DFT results

compound  space group  system  method  remark  result  measured
tetragonal ScGaInSb3  I4mm  Hg(In), substituted fraction x = 1/5  PET-MAD-S 1.6 (machine-learned potential)  -  ΔE_sub 0.66 eV  -
rock-salt hafnium mononitride  Fm-3m  (001) face, 4.5 Å slab  DFT-PBEsol  -  WF 2.90 eV  HfN (Fm-3m): work function 3.7 eV
maslovite (BiPtTe)  -  -  DFT (LDA)  -  DOS near E_F (about ±0.4 eV) 0.460 states/eV per atom  -
triclinic Ga3Cs4BSe12  P1  -  SevenNet-0 (machine-learned potential)  -  polycrystalline transverse sound velocity 0.745 km s⁻¹; Θ_D (elastic) 77.07 K  -
trigonal GaInNSb  P3m1  -  DFT-PBEsol  -  lattice constant a 3.865 Å; length of lattice vector c 6.603 Å; theoretical density 6.227 g/cm³; average nearest-neighbor distance 2.183 Å; min. internuclear distance 1.935 Å  -
B1 lutetium monoselenide  -  (110) face, 8.0 Å slab  DFT-PBE  -  surface energy γ 0.81 J/m2  -
monoclinic Co4Pt2PdNiO8  C2/m  -  DFT-PBEsol  doubtful  largest single-site spin moment (m_max) 0.299 μ_B  -
MoS2 (molybdenum(IV) sulfide)  -  neutral V(S) in a sheet, +1.5% in-plane biaxial strain, 36-atom supercell  HSE06@PBE  -  EA 4.33 eV  -